{"compound": "KSeO2H", "space_group": "P21/m", "system": "on the lattice of KSeO2F", "method": "PBEsol", "remark": "without LO-TO splitting", "highest optical phonon frequency at Γ [cm⁻¹]": 1847}
{"compound": "SnVS4", "space_group": "R3m", "system": "on the lattice of SnMoS4", "method": "r2SCAN+D3(BJ)", "net magnetic moment μ [Bohr magnetons per atom]": 0.17}
{"compound": "SrAuZn2Ga", "space_group": "I4mm", "method": "HSE06", "remark": "doubtful: it includes the strain energy of another functional's geometry", "E_form [eV atom⁻¹]": -0.43}
{"compound": "Sr2Cr3As2O2", "space_group": "I-4m2", "method": "r2SCAN", "mean atomic volume [Å3/atom]": 17.0}
{"compound": "Cd2Zn2SeTe3", "space_group": "Cm", "system": "on the lattice of Mg2Zn2SeTe3", "method": "r2SCAN", "lowest optical phonon frequency at Γ (imaginary shown as negative) [cm⁻¹]": 30.10}
{"compound": "Sr3Sc4O9", "space_group": "R3", "method": "PBEsol", "E_form [eV atom⁻¹]": -3.33}
{"compound": "CaCu2P", "space_group": "I-4m2", "method": "PBEsol", "mean atomic volume [Å3/atom]": 17.7}
{"compound": "W2SeSTe2", "space_group": "Pm", "method": "HSE06", "remark": "doubtful: it includes the strain energy of another functional's geometry", "ΔE_mix vs. R3m WSTe and R3m WSeTe [meV atom⁻¹]": -2.759}
{"compound": "Sr2CaIn2As4", "space_group": "C2/m", "method": "r2SCAN+D3(BJ)", "directionally averaged hole effective mass (harmonic mean) [m_0]": 0.384}
{"compound": "W2Ag", "space_group": "Fmmm", "method": "r2SCAN-L", "E_form [eV atom⁻¹]": 0.46}
{"compound": "TaNbCo6", "space_group": "Fm-3m", "system": "+2% biaxial strain in the (110) plane", "method": "r2SCAN", "density [g/cm3]": 10.85, "mean nearest-neighbour distance [Å]": 2.517, "minimum distance from Nb to its nearest neighbors [Å]": 2.517, "largest Nb–ligand distance in the first coordination shell [Å]": 2.597, "out-of-plane strain normal to (110) [%]": -1.149}
{"compound": "Hf2ZrSSe5", "space_group": "Cm", "method": "HSE06+D3", "highest Γ-point phonon frequency of the simulation cell [cm⁻¹]": 299.0, "ΔE_mix vs. P31m Zr3SSe5 and P31m Hf3SSe5 [meV atom⁻¹]": 0.713}
{"compound": "Sr2PtAu", "space_group": "P4/mmm", "method": "SCAN", "density of states within about 0.2 eV of the Fermi energy [states/eV per atom]": 0.463, "average v_F [10⁵ m/s]": 6.252}
{"compound": "Cu2CdCl4", "space_group": "P-42m", "method": "r2SCAN+D3(BJ)", "mean atomic volume [Å3/atom]": 22.7}
{"compound": "Al3GaGeO8", "space_group": "Cm", "method": "PBEsol", "mean atomic volume [Å3/atom]": 10.3}
{"compound": "Mo2GeSi3", "space_group": "P4/nmm", "method": "r2SCAN+D3(BJ)-ATM+SOC", "density of states within about 0.4 eV of the Fermi energy [states/eV per atom]": 0.108}